DFT results

r²SCAN-L gives a substitutional Hg impurity at the Au site in Pt6AuGa in P4/mmm (1-in-4 replacement) a D(E) averaged from about 0.4 eV below to about 0.4 eV above E_F of 0.852 states/eV per atom. HISS gives a neutral Au-on-Mg antisite (next to 2 Au, 2 Mg and 10 Zn) in Mg2AuZn3 in Fmmm (36-atom cell) a D(E) averaged from about 0.4 eV below to about 0.4 eV above E_F of 0.237 states/eV per atom.